Simulation summary

potassium nickel chloride K₂NiCl₅ [I4mm] by r²SCAN -> compression modulus 16 GPa
Mo-Co compound Mo₇Co [Im3̄m] by PET-OMat-S (machine-learned potential) -> compression modulus 235 GPa
Ti-Zn-Al compound TiZnAl [P6₃/mmc] by HSE -> compression modulus 117 GPa
Fe-Co-Pt-Ni compound Fe₆CoPt₂Ni [P4mm] by SevenNet-l3i5 (machine-learned potential) -> compression modulus 172 GPa
Nb-Cu compound NbCu₃ [Pm3̄m], in the unit cell of NbRu₃ by GGA-PBEsol -> compression modulus 112 GPa
niobium vanadium oxide NbVO₄ [Pmc2₁] by r²SCAN -> compression modulus 97 GPa
ordered YHf₀.₅Zr₀.₅Rh₆ [I4/mmm] by PET-OMat-S (machine-learned potential) -> compression modulus 171 GPa
Al2SSe2 [Immm] by PET-OMat-S (machine-learned potential) -> compression modulus 60 GPa
La4Au3Pb [Pmm2] by GGA-PBEsol -> compression modulus 67 GPa
chromium copper zinc nitride CrCu₂ZnN [P4/mmm] by SevenNet-0 (machine-learned potential) -> compression modulus 149 GPa
Mg3HgZnS5 [R3m] by SevenNet-0 (machine-learned potential) -> compression modulus 54 GPa
LaAl2Si2 [P-3m1] by BEEF-vdW -> compression modulus 74 GPa